initially clean Si(111)-(2×2) adatom–rest-atom surface after adsorption of 1.3 H atoms per nm², 1.53 nm² slab cell by r2SCAN+rVV10 -> n_bb,broken per simulation cell 0.0
Si0.5Ge0.5(100)-(2×1), with one H on each dimer atom, after replacing 1.6 H per nm² by F, 1.23 nm² cell by r2SCAN+rVV10 (remark: one random arrangement of the alloy) -> n_bb,broken per simulation cell 0.0
β-Si3N4(0001) terminated with 6.0 NH2 and 6.0 NH per nm², at an adsorbed HF coverage of 4.0 per nm², 1.50 nm² slab cell by r2SCAN+rVV10 -> n_bb,broken per simulation cell 0.0
AlN(10-10), with one OH on each top Al and one H on each top N, after adsorbing 4.3 HCl per nm², 0.93 nm² cell by r2SCAN+rVV10 (remark: a rebuilt layer, which a real surface needn't reach; the starting surface has a lower form) -> n_bb,broken per simulation cell 9
amorphous HfO2 with an initial OH coverage of 6.7 nm⁻², after substitution of 3.3 OH/nm² by F, 1.20 nm² slab cell by r2SCAN+rVV10 (remark: a rebuilt layer, which a real surface needn't reach; one patch of a glass that a learned potential made) -> n_bb,broken per simulation cell 3
hydroxylated β-Ga2O3(010) slab with initial terminal and bridging OH densities of 5.8 and 5.8 nm⁻², respectively, and Br in place of 8.7 OH per nm², 1.37 nm² slab cell by r2SCAN+rVV10 (remark: a rebuilt layer, which a real surface needn't reach) -> n_bb,broken per simulation cell 3
Al(111) + 1.2 S/nm² (adsorbed on the bare surface), 0.83 nm² slab cell by r2SCAN+rVV10 -> n_bb,broken per simulation cell 0.0
initially bare bixbyite In2O3(111), after replacing 5.1 O per nm² by 2 Cl each, 1.78 nm² cell by r2SCAN+rVV10 (remark: a rebuilt layer, which a real surface needn't reach) -> n_bb,broken per simulation cell 3
Ir(111), with a quarter layer of O in fcc hollows (2×2), after adsorbing 7.9 Cl per nm², 1.02 nm² cell by r2SCAN+rVV10 -> n_bb,broken per simulation cell 0.0
Cu(100) + 1.0 Cl/nm² (adsorbed on the bare surface), 1.01 nm² slab cell by r2SCAN+rVV10 -> n_bb,broken per simulation cell 0.0
fluorinated monoclinic ZrO2(001), with 7.5 bridging F per nm², after adsorbing 1.9 HF per nm², 1.07 nm² cell by r2SCAN+rVV10 -> n_bb,broken per simulation cell 0.0
low-quartz SiO2(0001), initially bare with surface Si-O-Si linkages, after 3.5 O per square nanometer are each substituted with 2 Cl, 1.44 nm² slab cell by r2SCAN+rVV10 (remark: a rebuilt layer, which a real surface needn't reach) -> n_bb,broken per simulation cell 2
restructured surface of fluorine-containing amorphous Al2O3 following exchange of 0.9 oxygen atoms per nm² for 2 F apiece, 1.11 nm² slab cell by r2SCAN+rVV10 (remark: one patch of a glass that a learned potential made) -> n_bb,broken per simulation cell 0.0
initially clean cubic TaN(100) after adsorption of 1.3 O atoms per nm², 0.77 nm² slab cell by r2SCAN+rVV10 (remark: a rebuilt layer, which a real surface needn't reach; the starting surface has a lower form) -> n_bb,broken per simulation cell 1